Simulation summary

Compound	Symmetry	System	Theory	Remark	⁸⁹Y isotropic hyperfine coupling constant [MHz]	Y-89 axial HFCC b (A∥ = a_iso + 2b) [MHz]
cubic yttria	No. 206	oxygen vacancy, charge +1, spin 1/2, about C1 symmetry, nucleus: Y with 5 O at 2.17 to 2.27 Å, 4.23 Å from the atom with the most spin	PBEsol on HSE06 geometries	hardly checked against measurements for such a metal; the orbital term is left out, and may be large; the isotropic part lacks core polarization	-45.6	-5.10